a learned potential, on a structure that the potential relaxed and DFT didn't run on Ti₅FeSi₂B₂ in #127 finished: volume of the MLFF-optimized structure without DFT optimization = 13.31 Å³/atom, formation energy from a machine-learning potential on its own relaxed structure without DFT relaxation = -0.166 eV/atom, machine-learned force field energy above the hull of competing phases (MLFF-optimised geometry, not optimised by DFT) = 586 meV/atom
a learned potential, on a structure that the potential relaxed and DFT didn't run on Mg₂Pd₅P₂ in #123 finished: volume of the MLFF-optimized structure without DFT optimization = 15.04 Å³/atom, formation energy from a machine-learning potential on its own relaxed structure without DFT relaxation = -0.680 eV/atom, machine-learned force field energy above the hull of competing phases (MLFF-optimised geometry, not optimised by DFT) = -4 meV/atom